Computed values

DFT (r2SCAN) run on MgLa3AlS7 [P6_3, #173], Br_S defect (site 3 of 3), sublattice concentration 1/14 finished: lattice parameter a = 10.40 Å, c-axis lattice parameter = 6.012 Å, average distance from the dopant site to its nearest neighbor = 2.490 Å, atomic volume change ΔΩ/Ω0 = 0.813 %